Simulation summary

| Crystal | Symmetry | Theory | Formation energy [eV per atom] |
|---|---|---|---|
| C7Sn9 | P3m1 | r²SCAN+rVV10 | 1.04 |